DFT results

Within HISS, the (10$\bar{1}$0) facet of V$_2$Fe (P$\bar{3}$m1, no. 164) (14.0 Å thin film) is found to have a work function of 4.04 eV.

The (001) facet of W$_4$AlSe$_8$ (F$\bar{4}$3m, no. 216) (15.2 Å thin film) was studied in r²SCAN+D3(BJ)+SOC, where its work function equals 4.62 eV.

A neutral tantalum vacancy (next to 14 Ta) in a sheet of Ta$_5$Se$_2$ (28 atoms/cell) was studied in r2SCAN, where its work function equals 3.88 eV.

Within PBEsol, a (100) film of SrAu4ZnIn (about 7 Å thick, with Ag for the outermost Au) is found to have a work function of 4.09 eV.

The (001) surface of Sc3GeS2 (Immm) (5.6 Å film) was studied in r2SCAN, where its work function equals 2.71 eV.

The (001) facet of Ag$_4$Cu$_5$ (P$\bar{1}$, no. 2) (17.5 Å thin film) was studied in PBEsol, where its work function equals 4.22 eV.

The (10$\bar{1}$1) facet of Sc$_4$Ir$_2$Si (R$\bar{3}$m, no. 166) (15.4 Å thin film) was studied in r²SCAN+SOC, where its work function equals 2.99 eV.

The (010) facet of Hf$_5$TaC$_6$ (C2/m, no. 12) (14.6 Å thin film) was studied in r2SCAN, where its work function equals 3.29 eV.